| formula | case | functional | mean d_S-Cu at the adsorbate-surface interface [angstrom] | Bader charge of the largest adsorbed moiety of a molecule, averaged over the molecules [e] | change in cell dipole moment relative to the uninhibited surface, positive with the positive end outward [e Å] |
|---|---|---|---|---|---|
| clean Cu(111) surface | full inhibitor layer of CF3C2H4SH (bound by CF3C2H4SH → C3H4SF3* + ½ H2), 1.48 nm² slab cell, inhibitor loading 6.1 molecules/nm² | r2SCAN+rVV10 | 2.30 | -0.42 | -0.42 |